Calculated properties

| compound | space group | system | method | theoretical VBM–CBM gap [eV] | observed |
|---|---|---|---|---|---|
| ReSeTe$_3$Zr | P3m1, No. 156 | - | v2-sregTM | 0.00 | - |
| Ge$_4$SSr$_2$Te$_5$ | C2/m, No. 12 | - | DD-RSH-CAM | 1.09 | - |
| Pb$_4$SSe$_2$Te | P2/m, No. 10 | - | AM05 | 0.28 | - |
| lanthanum hafnium niobium oxide (LaHfNbO$_6$) | P$\bar{3}$1c, No. 163 | - | DD-RSH-CAM | 6.75 | - |
| Ba2SrCaS4 | Cmmm | - | HSE06 | 3.22 | - |
| CeC$_2$ (cerium dicarbide) | I4/mmm, No. 139 | - | r²SCAN | 0.00 | band gap = 0 eV (CaC2 type, metallic, no gap) |
| lanthanum indium selenide (LaInSe$_2$) | Pmn2$_1$, No. 31 | - | RS-DDH+SOC | 1.54 | - |
| Al3InSe4 | Pm-3m | +1.6% uniaxial strain along [110], other dimensions held | r²SCAN | 0.00 | - |
| intermetallic Ba$_2$SrCd$_2$ | P$\bar{3}$m1, No. 164 | - | HISS+SOC | 0.00 | - |
| SnO$_2$ (tin dioxide) | C2/m, No. 12 | - | HSE06 | 3.54 | SnO2 (P42/mnm): band gap = 3.6 eV (n-type) |
| intermetallic AgAu | Pmma, No. 51 | - | optB88-vdW | 0.00 | - |
| zinc cadmium mercury selenide (Zn$_2$CdHgSe$_4$) | I$\bar{4}$2m, No. 121 | - | DD-RSH-CAM | 1.67 | - |
| GaInSeTe | P1, No. 1 | - | HISS | 1.17 | - |
| FeCN$_2$ (iron carbodiimide) | R$\bar{3}$m, No. 166 | - | PBEsol+DMFT | 2.04 | - |
| rubidium lithium tungsten oxide (RbLiWO$_4$) | I$\bar{4}$, No. 82 | - | DD-PBE0 | 8.72 | - |
| AsHgI$_3$Zn$_2$ | Pm, No. 6 | - | PBEsol | 0.70 | - |
| intermetallic BaMg$_2$Cu | R3m, No. 160 | - | HSE06 | 0.00 | - |
| CsAgS | P4/nmm | - | HSE06 | 1.82 | - |
| KLaSTe | R3m | - | DD-PBE0 | 2.65 | - |
| Pb$_2$SeSnTe$_2$ | C2, No. 5 | - | PBE0 | 1.16 | - |
| AsSSn$_2$ | R$\bar{3}$m, No. 166 | [11$\bar{2}$0] axis strained uniaxially by -1.2% | HISS | 0.00 | - |
| Rb2NaInI3Cl | Pm | - | PBEsol | 2.62 | - |
| Pb$_3$S$_4$TeZn$_2$ | R3m, No. 160 | - | r²SCAN | 0.00 | - |
| TaNbRh2Pt2Zn2 | C222 | - | WC | 0.00 | - |